formula  case  method  remark  incorporation energy E_inc (free-gas reference, negative means bound) [eV]
densified SiO₂ glass  one triplet O2 molecule, at the minimum-energy site of one simulation cell, centre 2.47 Å from the closest atom of the guest-free glass, closest contact O···O = 2.65 Å  rev-vdW-DF2 on r²SCAN+rVV10 geometries  not checked against measurements; the glass is a bond-switching model; the search can miss sites where the gas takes an electron or reacts  0.21